DFT results

NiAl (nickel monoaluminide) (Pm-3m), randomly distributed substitutional Ta on Al sites, 11.8 per 100 lattice sites, or 24% of the Al sites, begun with parallel moments, atoms at rest, averaged over directions / LDA + Kubo-Greenwood on PBEsol geometries / residual electrical resistivity of the up-spin subband alone (initial moments taken as spin up): 220 μΩ·cm / spin-down residual resistivity (spin antiparallel to the initial moments): 220 μΩ·cm
OsAl (Pm-3m), disorder due to antisite defects, long-range order parameter 0.00, where 1 is ordered and 0 random, begun with parallel moments, atoms at rest, averaged over directions / r2SCAN + Kubo-Greenwood on PBEsol geometries (remark: not checked against measurements; run without spin, though such a defect may be magnetic; the lattice partly rebuilt itself on relaxing; a cell changed shape, which a film might not allow; this functional tends to overestimate metals' moments; relaxed without spin) / residual electrical resistivity of the up-spin subband alone (initial moments taken as spin up): 410 μΩ·cm / spin-down residual resistivity (spin antiparallel to the initial moments): 410 μΩ·cm
Ni3Al (trinickel aluminide) (Pm-3m), random vacancies on the Al sublattice, 12.0 per 100 lattice sites, or 48% of the Al sites, begun with parallel moments, atoms at rest, averaged over directions / r2SCAN + Kubo-Greenwood on PBEsol geometries (remark: any ferromagnetism of this host is weak, and may not be real; the lattice partly rebuilt itself on relaxing; a cell changed shape, which a film might not allow; this functional tends to overestimate metals' moments) / residual electrical resistivity of the up-spin subband alone (initial moments taken as spin up): 63 μΩ·cm / spin-down residual resistivity (spin antiparallel to the initial moments): 170 μΩ·cm
Al2Ti (Cmmm), disorder due to antisite defects, long-range order parameter -0.01, where 1 is ordered and 0 random, begun with parallel moments, atoms at rest, averaged over directions / PBEsol + Kubo-Greenwood (remark: not checked against measurements; relaxed without spin) / residual electrical resistivity of the up-spin subband alone (initial moments taken as spin up): 290 μΩ·cm / spin-down residual resistivity (spin antiparallel to the initial moments): 290 μΩ·cm
Al3Ti (titanium trialuminide) (I4/mmm), disorder due to antisite defects, D022 structure, long-range order parameter 0.75, where 1 is ordered and 0 random, begun with parallel moments, atoms at rest, averaged over directions / r2SCAN + Kubo-Greenwood on PBEsol geometries (remark: not checked against measurements; this functional tends to overestimate metals' moments; relaxed without spin) / residual electrical resistivity of the up-spin subband alone (initial moments taken as spin up): 320 μΩ·cm / spin-down residual resistivity (spin antiparallel to the initial moments): 320 μΩ·cm
ScAl (Pm-3m), randomly distributed substitutional Sc on Al sites, 6.1 per 100 lattice sites, or 12% of the Al sites, begun with parallel moments, atoms at rest, averaged over directions / r2SCAN + Kubo-Greenwood on PBEsol geometries (remark: this functional tends to overestimate metals' moments; relaxed without spin) / residual electrical resistivity of the up-spin subband alone (initial moments taken as spin up): 300 μΩ·cm / spin-down residual resistivity (spin antiparallel to the initial moments): 220 μΩ·cm
CoSi (P213), randomly placed interstitial C atoms, 3.1 per 100 lattice sites, begun with parallel moments, atoms at rest, averaged over directions / PBEsol + Kubo-Greenwood (remark: not checked against measurements; unreliable and perhaps mostly an artifact, as the method gives even the perfect crystal a sizable resistivity; the host has few or slow carriers, so it may be off severalfold; the interstitials may not be on their most stable site; another site could change it twofold or more) / residual electrical resistivity of the up-spin subband alone (initial moments taken as spin up): 800 μΩ·cm / spin-down residual resistivity (spin antiparallel to the initial moments): 800 μΩ·cm
CoAl (cobalt aluminide) (Pm-3m), random vacancies on the Al sublattice, 2.8 per 100 lattice sites, or 6% of the Al sites, begun with parallel moments, atoms at rest, averaged over directions / LDA + Kubo-Greenwood on PBEsol geometries (remark: the extrapolation to zero broadening is over 20% unsure) / residual electrical resistivity of the up-spin subband alone (initial moments taken as spin up): 56 μΩ·cm / spin-down residual resistivity (spin antiparallel to the initial moments): 58 μΩ·cm